DFT results

Al2N (R-3m) by r2SCAN+D3(BJ) -> E_f -0.68 eV/atom